1. Hf3 N8 Si3 (R-3m): PET-MAD-S 1.6+D3(BJ) (machine-learned potential) (remark: without LO-TO splitting) highest optical phonon frequency at Γ 922 1/cm
2. Pd3As (I-4), +2% biaxial strain in the (001) plane: PET-MAD-S 1.6 (machine-learned potential) strain energy per atom 3.801 meV atom⁻¹, half-trace of the in-plane stress tensor (compression negative) 1.950 GPa